Simulation summary

Calculations on a Si atom (bonded to N and 3 C; one of 2 alike) of intact adsorbed SiMe3(NHSiMe3) on clean GaAs(110) (0.74 nm⁻² coverage) with PBEsol ΔSCF on r2SCAN+rVV10 geometries (remark: its lab check passed, but had no case like this) yield a core-level Si 2p3/2 binding energy (from the vacuum level of the adsorbate-free surface, calibrated to one measured line) of 106.11 eV.
Calculations on a Si atom (in C4H12NSi; bonded to 2 H and N, and to O of the surface) of the adsorbed product of the step O-H* + SiH2(NEt2)2 → O-SiH2(NEt2)* + HNEt2 on hydroxylated m-HfO2(-111) with 2.3 terminal OH, 2.3 bridging OH and 2.3 H2O per nm² (0.76 nm⁻² coverage) with r2SCAN ΔSCF on r2SCAN+rVV10 geometries (remark: its lab check passed, but had no case like this; the product may have lower forms) yield a core-level Si 2p3/2 binding energy (from the vacuum level of the adsorbate-free surface, calibrated to one measured line) of 105.88 eV.
With PBEsol ΔSCF on r2SCAN+rVV10 geometries, we obtain for a surface Si atom (bonded to 4 O, and to N of the adsorbate; 1.4 Å below the adsorbate-free surface's top heavy atom) beside intact adsorbed SiH(NMe2)3 on amorphous SiO2 after drying, with 1.4 free OH/nm² and exposed, strained Si centers (0.69 nm⁻² coverage) (remark: its lab check passed, but had no case like this; one small patch, and a learned potential made the glass; the surface is metastable, as it has a lower form; at best metastable, as a reacted form is lower) a core-level Si 2p3/2 binding energy (from the vacuum level of the adsorbate-free surface, calibrated to one measured line) of 108.85 eV and a core-level Si 2p3/2 binding-energy shift (relative to the substrate's own line) of 0.28 eV.
Calculations on a Si atom (in C7H18NSi, which has no bond to the surface; bonded to N and 3 C) of reacted trimethyl(pyrrolidino)silane (turned into C7H18NSi (with H from the slab, with no bond to the surface)) on hydroxylated anatase TiO2(001), with 4.7 terminal OH per nm² (coverage 0.78 per nm²) with PBEsol ΔSCF on r2SCAN+rVV10 geometries (remark: its lab check passed, but had no case like this; the real surface's full reconstruction is left out; other products may be lower) yield a core-level Si 2p3/2 binding energy (from the vacuum level of the adsorbate-free surface, calibrated to one measured line) of 107.24 eV.
With HSE06 ΔSCF on r2SCAN+rVV10 geometries, we obtain for a surface Si atom (bonded to 3 N, and to C of the adsorbate; 0.2 Å below the adsorbate-free surface's top heavy atom) beside intact adsorbed GaEt3 on β-Si3N4 (0001) surface without adsorbates (0.67 nm⁻² coverage) (remark: its lab check passed, but had no case like this; the surface is metastable, as it has a lower form; partly dissociated, with a bond stretched by over 18%; at best metastable, as a reacted form is lower) a core-level Si 2p3/2 binding energy (from the vacuum level of the adsorbate-free surface, calibrated to one measured line) of 106.13 eV and a core-level Si 2p3/2 binding-energy shift (relative to the substrate's own line) of -0.68 eV.
Calculations on a Si atom (bonded to 2 H and 2 N, and to O of the surface) of intact adsorbed SiH2(NHtBu)2 on amorphous InGaZnO4 with 6.9 OH groups/nm² (0.43 nm⁻² coverage) with r2SCAN ΔSCF on r2SCAN+rVV10 geometries (remark: its lab check passed, but had no case like this; one small patch, and a learned potential made the glass; the surface is metastable, as it has a lower form; a bond of the surface opens) yield a core-level Si 2p3/2 binding energy (from the vacuum level of the adsorbate-free surface, calibrated to one measured line) of 105.47 eV.
With HSE06 ΔSCF on r2SCAN+rVV10 geometries, we obtain for a Si atom (bonded to 4 F, and to O of the surface) of intact adsorbed SiF4 on bare monoclinic ZrO2(-111) (coverage 0.75 per nm²) (remark: its lab check passed, but had no case like this; at best metastable, as a reacted form is lower) a core-level Si 2p3/2 binding energy (from the vacuum level of the adsorbate-free surface, calibrated to one measured line) of 108.77 eV.
Calculations on a surface Si atom (bonded to 3 Co and 2 Si, and to I of the adsorbate; 0.1 Å below the adsorbate-free surface's top heavy atom; one of 2 alike) beside intact adsorbed SiI4 on bare CoSi2(111), ending in a Si-Co-Si trilayer (coverage 0.91 per nm²) with PBEsol ΔSCF on r2SCAN+rVV10 geometries (remark: its lab check passed, but had no case like this; at best metastable, as a reacted form is lower) yield a core-level Si 2p3/2 binding energy (from the Fermi level, calibrated to one measured line) of 99.27 eV and a core-level Si 2p3/2 binding-energy shift (relative to the substrate's own line) of -0.31 eV.
With HSE06 ΔSCF on r2SCAN+rVV10 geometries, we obtain for a surface Si atom (bonded to 3 O, and to O of the adsorbate; 1.9 Å below the adsorbate-free surface's top heavy atom) beside reacted CF3COOH (inserted into a surface Si-N bond) on a-Si2N2O with 1.7 NH2/nm², 3.4 OH/nm² and 3.4 NH/nm² (0.85 nm⁻² coverage) (remark: its lab check passed, but had no case like this; one small patch, and a learned potential made the glass; the surface is metastable, as it has a lower form; other products may be lower) a core-level Si 2p3/2 binding energy (from the vacuum level of the adsorbate-free surface, calibrated to one measured line) of 107.56 eV and a core-level Si 2p3/2 binding-energy shift (relative to the substrate's own line) of 0.86 eV.
With PBEsol ΔSCF on r2SCAN+rVV10 geometries, we obtain for a Si atom (in Cl5Si2; bonded to 3 Cl and Si) of the adsorbed product of the step S-H* + Si2Cl6 → S-Si(SiCl3)Cl2* + HCl (SiCl3 = trichlorosilyl) on zb-ZnS(110) with one H2S per outermost Zn, 1/3 dissociated into SH + H (0.82 nm⁻² coverage) (remark: its lab check passed, but had no case like this; the surface is metastable, as it has a lower form; the product may have lower forms) a core-level Si 2p3/2 binding energy (from the vacuum level of the adsorbate-free surface, calibrated to one measured line) of 107.56 eV.
With r2SCAN ΔSCF on r2SCAN+rVV10 geometries, we obtain for a Si atom (in C8H20N2Si; bonded to 2 N, and to O and Ru of the surface) of reacted SiH2(NHtBu)2 (split into C8H20N2Si (on O and Ru) and 2 × H (on Ru)) on O-precovered Ru(0001) (0.25 ML, hcp sites, 2×2) (0.57 nm⁻² coverage) (remark: its lab check passed, but had no case like this; other products may be lower) a core-level Si 2p3/2 binding energy (from the Fermi level, calibrated to one measured line) of 100.54 eV.
With PBEsol ΔSCF on r2SCAN+rVV10 geometries, we obtain for a surface Si atom (bonded to F and 2 Si, and to C of the adsorbate; 1.4 Å below the adsorbate-free surface's top heavy atom; one of 2 alike) beside reacted CF2 (inserted into a surface Si-Si bond) on fluorine-passivated Si(100)-2×1 surface with a single F on every dimer atom (0.85 nm⁻² coverage) (remark: other products may be lower) a core-level Si 2p3/2 binding energy (from the vacuum level of the adsorbate-free surface, calibrated to one measured line) of 106.80 eV and a core-level Si 2p3/2 binding-energy shift (relative to the substrate's own line) of 1.17 eV.